Simulation summary

According to r²SCAN+rVV10, a surface Mo atom (bonded to 10 Mo, and to C of the adsorbate; level with the adsorbate-free surface's top heavy atom; one of 8 alike) beside the adsorbed product of the step AlMe* → Al* + Me* (earlier: AlMe3 monomer dissociates at its bond to Me, then the fragment gives Me to the face) on pristine molybdenum (110) substrate (adsorbate coverage of 0.89 per nm²) (remark: the product may have lower forms) has a d_min(Mo–Mo) of 2.63 Å, a longest Mo-Mo bond distance of 3.20 Å and a distance from surface Mo to the bonded C atom of the adsorbate of 2.45 Å.